Computed values

- bare Ge(100), with buckled dimers (p(2×2)), surface Ge atom (bonded to H and 3 Ge; 0.5 Å below the adsorbate-free surface's top heavy atom) beside the adsorbed product of the step H2O → OH* + H* (H2O dissociates at a bond to H), coverage 0.78 per nm²: r2SCAN ΔSCF on r2SCAN+rVV10 geometries (remark: a 3p hole stands in for the 3d one; the product may have lower forms) Ge 3d5/2 binding energy (referenced to the vacuum level of the adsorbate-free surface, calibrated to one measured line) 33.82 eV, Ge 3d5/2 relative binding energy (substrate line set to zero) 0.02 eV, initial-state Ge 3d5/2 chemical shift referenced to the substrate signal -0.18 eV, screening component of the substrate-referenced germanium 3d5/2 binding-energy shift 0.20 eV